Simulation summary

Cd1 Cl2 (R-3m); LDA; bulk modulus 25 GPa